β-SrCN$_{2}$ | optB86b-vdW | net magnetization: 0.00 Bohr magnetons per atom
SrI2 [Pnma] | r²SCAN+rVV10 | enthalpy of formation: -1.92 eV atom⁻¹ [observed: SrI2 (Pbca): formation enthalpy = -566.7 kJ/mol (298 K)]
La$_{2}$GeI$_{2}$ [#166], temperature: 300 | Boltzmann equation in PET-MAD, on a structure that the potential relaxed and DFT didn't | off-diagonal fraction κ$_{OD}$/κ$_{L}$ at 300 K (phonon Boltzmann transport, MLFF): 1 % | relative contribution of four-phonon processes to the scattering of heat-carrying modes at 300 K, from the Boltzmann transport equation with a machine-learned potential: 9 % | Λ at κ$_{cum}$/κ$_{L}$ = 0.5 (MLP-based phonon BTE, 300 K): 40.9 nm
AgCsBr$_{2}$ [#63] | r²SCAN, of the electrons alone | index of refraction (n): 1.841 | Δn: 0.032
La2BePdO6 [R-3] | DD-r²SCANH with spin-orbit coupling | calculated E$_{g}$: 3.03 eV
BiBaNa [#189] | a symmetry test for polarity (on r²SCAN+rVV10's structure) | intrinsic coercive electric field E$_{c}$: 0.0 MV/cm | ratio of the ideal switching field to the depolarizing field P/ε0: 0.0 % | polar-state well depth divided by the polarisation reversal barrier: 0.0 %
RhMg$_{2}$Sb [#216] | r2SCAN meta-GGA | calculated E$_{g}$: 0.00 eV
AlCsSi [#129] | DFT (PBEsol) | square-wire resistivity ρ (w = 8 nm, T = 300 K): 67.7 μΩ cm
Na2NiP2 [Cmcm] | r²SCAN, of the electrons alone, at long wavelengths | index of refraction (n): 3.737 | Δn: 2.163
NbBaO$_{2}$N [#26] | r2SCAN meta-GGA | enthalpy of formation: -2.55 eV atom⁻¹
NbIBrCl3 [P21] | HSE06 hybrid DFT | calculated E$_{g}$: 2.38 eV
ZnIn2Te4 [I-4] | at 0 K, r²SCAN+rVV10 | largest clamped electro-optic coefficient: 6.22 pm/V | maximum n³r (clamped): 161.2 pm/V | maximum clamped electro-optic figure of merit n³r/ε (ε along the field): 13.78 pm/V
ScMo3C4 [P-3m1] | DFT (PBE) | enthalpy of formation: -0.15 eV atom⁻¹
Cs2KBiCl6 [Fm-3m] | r2SCAN meta-GGA | electronic contribution to the dielectric constant: 2.76
Si2ON2 [Pbcn] | HSE06 hybrid DFT | calculated E$_{g}$: 6.70 eV
Ca$_{3}$SbH$_{9}$B$_{2}$ [#31], nonmagnetic calculation | r2SCAN meta-GGA | enthalpy of formation: -0.55 eV atom⁻¹